Bi4W2TeO15 in C2/c, No. 15, species: O2, start: crystal by r²SCANh (remark: the crystal is unstable) => O2 release energy 1.20 eV per molecule
MgW4O12 (magnesium tungsten oxide) in P1, No. 1 by r²SCAN+U (remark: the crystal is unstable) => O2 release energy 4.55 eV per molecule
NaAg3O4 (sodium silver oxide) in Pmmm, No. 47 by r2SCAN (remark: the crystal is unstable) => O2 release energy 0.27 eV per molecule
Sr9Fe5WO21 (strontium iron tungsten oxide) in Cm, No. 8 by r²SCAN+U (remark: the crystal is unstable) => O2 release energy 1.54 eV per molecule
Sr6MgFe2WO14 in P4/n by r²SCAN+U (remark: the crystal is unstable) => O2 release energy 1.14 eV per molecule
W(AsO3)(AsO4) in C2, No. 5 by r²SCAN+U (remark: the crystal is unstable) => O2 release energy 0.81 eV per molecule
LiSr2IrO6 (lithium strontium iridium oxide) in I4/m, No. 87 by r2SCAN => O2 release energy 0.94 eV per molecule, first-stage gravimetric O2 release capacity 1.9 %
KRuO4 in I41/a by r2SCAN => O2 release energy 0.40 eV per molecule, first-stage gravimetric O2 release capacity 4.6 %